Calculated properties

crystal  symmetry  method  result
Co4GaAl3  Im-3m  r²SCAN  rigidity modulus 127 GPa; Young's modulus (Y) 308 GPa
HfV3O6  R3  r²SCAN  density 6.58 g/cm3; atomization energy per atom 6.63 eV per atom